Simulation summary

When a surface Mo atom (bonded to 10 Mo, and to O and C of the adsorbate; level with the adsorbate-free surface's top heavy atom; one of 3 alike) beside intact adsorbed tricarbonyl(1,3-cyclohexadiene)ruthenium on bare Mo(110) (coverage 0.89 per nm²) is calculated with r²SCAN+rVV10, the shortest Mo–Mo bond is 2.65 Å, the longest Mo–Mo bond length is 3.21 Å, the Mo–O bond length to the adsorbate is 2.16 Å and the Mo–C bond length to the adsorbate is 2.21 Å.